First-principles data

[r²SCAN] Ag13Ga5(101) (Pm, monoclinic): surface formation energy = 0.89 J m⁻²